Calculated properties

PBEsol gives Sb solute at the Σ7(21-30)[0001] STGB in hcp Ru (one solute per 0.61 nm² of boundary area) (remark: the same calculation in r2SCAN missed its lab check) a solute binding energy at the most stable site relative to a substitutional site in bulk Ru, negative if bound of -1.49 eV.